Simulation summary

freestanding (101)-oriented HfO2 thin film 8 cation layers thick, cut from the ferroelectric orthorhombic Pca2_1 phase, polar axis c, with 4 H2O taken up on each face and 1 × (H⁺ taken off on the positive face and H⁺ added on the negative face) per 36 Å² cell by r²SCAN+rVV10 (remark: not checked against measurements) => effective CN in cation plane 7, counted from the surface toward which the polarization points 6.9, effective CN in cation plane 8, counted from the surface toward which the polarization points 6.6
Pbcn Hf0.5Zr0.5O2 (101) slab in vacuum (8 cation layers), indexed on a 4.9 × 5.7 × 5.2 Å cell, Hf and Zr in alternate planes, bare by r²SCAN+rVV10 (remark: not checked against measurements; it may have no barrier to the lower form; only metastable) => effective coordination number in cation layer 7, counted from the surface with the higher vacuum level 5.8, effective coordination number in cation layer 8, counted from the surface with the higher vacuum level 5.1